[optB88-vdW] Ru2Co in P-3m1, (0001) surface plane, 18.9 Å thin film: calculated VBM–CBM gap = 0.0 eV
[r²SCAN] BaPtZn3 in I4mm, (100) surface plane, 8.8 Å thin film: calculated VBM–CBM gap = 0.0 eV
[HSE] CdAl4Sb4S in R3m, (11-20) surface plane, 8.7 Å thin film: calculated VBM–CBM gap = 1.7 eV
[HSEsol] Hf2TaSe6 in R-3, sheet, 1 layer: calculated VBM–CBM gap = 0.0 eV
[GGA-PBEsol] Cu2FeSnS4 (CFTS) in I-42m, (100) surface plane, 8.1 Å thin film (remark: not the ground state): calculated VBM–CBM gap = 0.0 eV; vs measured: bulk Cu2FeSnS4 (I-42m): band gap = 1.52 eV (powder, flower-like particles, microwave synthesis)
[DFT-LDA] YCo2Ga2 in I4/mmm: calculated VBM–CBM gap = 0.0 eV
[HSE] SrSeO3 (strontium selenite) in P2_1/m, (001) surface plane, 12.5 Å thin film: calculated VBM–CBM gap = 5.2 eV
[r²SCAN] Pd2InAl, (110) film, about 9 Å thick, with Zn for the outermost Al: calculated VBM–CBM gap = 0.0 eV
[HSE] Rb2RuCl5Br in I4mm, (100) surface plane, 7.0 Å thin film: calculated VBM–CBM gap = 1.7 eV
[HISS] Ta8Zn, thin (110)-oriented layer, approx. thickness 14 Å, Ti instead of the outermost Ta: calculated VBM–CBM gap = 0.0 eV
[HSE] Rb2PdBr4Cl2 in I4/mmm, (101) surface plane, 17.6 Å thin film: calculated VBM–CBM gap = 1.7 eV
[HSE] ScTiNi in Pnma, (001) surface plane, 7.3 Å thin film: calculated VBM–CBM gap = 0.0 eV
[MS-B86bl] WRuCuNi in Pmmm: calculated VBM–CBM gap = 0.0 eV
[HISS] InGaNAs in R3m, (11-20) surface plane, 9.3 Å thin film: calculated VBM–CBM gap = 0.6 eV
[HSE] Ca2PtAu in P4/mmm, (110) surface plane, 9.9 Å thin film: calculated VBM–CBM gap = 0.0 eV
[GGA-PBEsol] Sc4Ir3 in R-3m: calculated VBM–CBM gap = 0.0 eV